Calculated properties

1. aqueous HF2⁻ attack on the Si-H bond of SiH2(SiH3)-H, a cluster model of silicon, in the presence of NH4⁺, 1 M pre-complexed etchant, +3 explicit H2O, associative route: r2SCAN-D4/SMD//B3LYP-D4 (remark: this method missed its lab check) Gibbs free energy barrier at 25 °C (largest rise from the reactants or any preceding minimum) 69.7 kJ/mol, log10 of the reaction rate per bond in 1/s from the Eyring equation at 25 °C with the preassociated etchant complex at 1 M 0.6
2. Ge-Ge bond cleavage in GeH2(GeH3)-GeH3 (a cluster model of germanium) by OH⁻ in aqueous solution, microsolvated by 4 additional H2O, c(etchant) = 1 mol/L, direct path without an adduct: ωB97M-V/SMD//B3LYP-D4 (remark: this method missed its lab check; ωB97M-V's barriers for Ge and SiGe are far above those from measured etch rates) Gibbs free energy barrier at 25 °C (largest rise from the reactants or any preceding minimum) 109.4 kJ/mol, log₁₀(k_TST/s⁻¹) per bond (25 °C, [etchant] = 1 M) -6.4, log10 of the bimolecular Eyring rate constant per bond (L mol⁻¹ s⁻¹, 25 °C, dilute limit) -6.4
3. H3PO4-mediated Si–O bond scission in the SiO2 model cluster Si(OH)3-OSi(OH)3 in water, 2 additional explicit water molecules, 1 M etchant, associative mechanism: PBE0-D3(BJ)/SMD//B3LYP-D4 (remark: this method missed its lab check) Gibbs free energy barrier at 25 °C (largest rise from the reactants or any preceding minimum) 79.9 kJ/mol, log₁₀(k_TST/s⁻¹) per bond (25 °C, [etchant] = 1 M) -1.2
4. Hf–O bond cleavage in Hf(OH)F2-OHf(OH)3 (a cluster model of HfO2) by OH⁻ in aqueous solution, hydrolysis in 1 M etchant with 3 extra explicit solvent waters: PBE0-D3(BJ)/SMD//B3LYP-D4 (remark: this method missed its lab check; the metal has fewer neighbors than in many solids, so may react far more easily than its film; the metal may hold too few waters; ωB97M-V's barriers on metals are below measured ones; forms with a further bridge, which can be much lower, were left out) Gibbs free energy barrier at 25 °C (largest rise from the reactants or any preceding minimum) 58.6 kJ/mol, log₁₀(k_TST/s⁻¹) per bond (25 °C, [etchant] = 1 M) 2.5
5. the aqueous cleavage of the B-O bond of B(OH)2-OSi(OH)3 (a cluster model of borosilicate glass) by HF2⁻, 6 further explicit waters, etchant at 1 mol/L, associative path: PBE0-D3(BJ)/SMD//B3LYP-D4 (remark: this method missed its lab check) Gibbs free energy barrier at 25 °C (largest rise from the reactants or any preceding minimum) 35.0 kJ/mol, log₁₀(k_TST/s⁻¹) per bond (25 °C, [etchant] = 1 M) 6.7
6. aqueous Si-Br bond breaking on post-halogen-etch Si (Si(SiH3)3-Br cluster) with HF as the attacking species, 3 additional explicit water molecules, 1 M etchant, associative mechanism: ωB97M-V/SMD//B3LYP-D4 (remark: this method missed its lab check) Gibbs free energy barrier at 25 °C (largest rise from the reactants or any preceding minimum) 29.7 kJ/mol, log₁₀(k_TST/s⁻¹) per bond (25 °C, [etchant] = 1 M) 7.6, log10 of the bimolecular Eyring rate constant per bond (L mol⁻¹ s⁻¹, 25 °C, dilute limit) 7.6
7. the aqueous cleavage of the B-O bond of B(OH)2-OSi(OH)3 (a cluster model of borosilicate glass) by water, no further explicit waters, etchant at 1 mol/L, direct path with no adduct: DLPNO-CCSD(T)/CBS//B3LYP-D4 plus ωB97M-V/SMD solvation (remark: this method missed its lab check) Gibbs free energy barrier at 25 °C (largest rise from the reactants or any preceding minimum) 149.3 kJ/mol, log10 of the pseudo-first-order Eyring rate constant per bond in s⁻¹ at 25 °C in pure water -13.4
8. the aqueous cleavage of the Si-N bond of Si(CH3)3-NHSiH3 (a cluster model of SiCN) by F⁻ with NH4⁺, 3 further explicit waters, etchant at 1 mol/L, its parts already together, associative path: LC-ωPBE-D3(BJ)/SMD//B3LYP-D4 (remark: this method missed its lab check; ωB97M-V's Si-N barriers are far below those from measured etch rates) Gibbs free energy barrier at 25 °C (largest rise from the reactants or any preceding minimum) 72.5 kJ/mol, log10 of the reaction rate per bond in 1/s from the Eyring equation at 25 °C with the preassociated etchant complex at 1 M 0.1
9. aqueous-phase Sc–N bond scission by HF + H3O⁺ in the ScN model cluster ScCl2(H2O)-NHSc(OH)2(H2O), with 3 extra waters treated explicitly, 1 mol L⁻¹ preassembled etchant, metal first coordinates the incoming group: PBE0-D3(BJ)/SMD//B3LYP-D4 (remark: this method missed its lab check; a structure keeps a stray imaginary mode; rough, as its top isn't a saddle; the metal has fewer neighbors than in many solids, so may react far more easily than its film; the metal may hold too few waters; ωB97M-V's barriers on metals are below measured ones; forms with a further bridge, which can be much lower, were left out) Gibbs free energy barrier at 25 °C (largest rise from the reactants or any preceding minimum) 65.2 kJ/mol, log10 of the reaction rate per bond in 1/s from the Eyring equation at 25 °C with the preassociated etchant complex at 1 M 1.4
10. the aqueous cleavage of the Sn-O bond of Sn(OH)3-OIn(OH)2(H2O) (a cluster model of an oxide of In, Ga, Zn or Sn, such as IGZO or ITO) by HF2⁻, 3 further explicit waters, etchant at 1 mol/L, a path on which the metal first binds the new group: ωB97M-V/C-PCM//B3LYP-D4 (remark: this method missed its lab check; the metal has fewer neighbors than in many solids, so may react far more easily than its film; the metal may hold too few waters; ωB97M-V's barriers on metals are below measured ones; forms with a further bridge, which can be much lower, were left out) Gibbs free energy barrier at 25 °C (largest rise from the reactants or any preceding minimum) 75.3 kJ/mol, log₁₀(k_TST/s⁻¹) per bond (25 °C, [etchant] = 1 M) -0.4
11. the aqueous cleavage of the Si-H bond of Si(OSiH3)2(SiH3)-H (a cluster model of silicon's native oxide) by OH⁻ with N(CH3)4⁺, 3 further explicit waters, etchant at 1 mol/L, its parts already together, associative path: r2SCAN-D4/SMD//B3LYP-D4 (remark: this method missed its lab check) Gibbs free energy barrier at 25 °C (largest rise from the reactants or any preceding minimum) 30.5 kJ/mol, log10 of the reaction rate per bond in 1/s from the Eyring equation at 25 °C with the preassociated etchant complex at 1 M 7.5
12. In–P oxidation by H2O2(aq) in InP modeled as the In(OH)2(H2O)-PH2 cluster, 2 additional explicit water molecules, 1 M etchant, stepwise oxidation: ωB97M-V/SMD//B3LYP-D4 (remark: this method missed its lab check; B3LYP-D4 and ωB97M-V disagree, so the saddle may be misplaced; probably too high, as this functional overestimates saddles with a long O-O bond; the metal has fewer neighbors than in many solids, so may react far more easily than its film; the metal may hold too few waters; ωB97M-V's barriers on metals are below measured ones) Gibbs free energy barrier at 25 °C (largest rise from the reactants or any preceding minimum) 123.8 kJ/mol, log₁₀(k_TST/s⁻¹) per bond (25 °C, [etchant] = 1 M) -8.9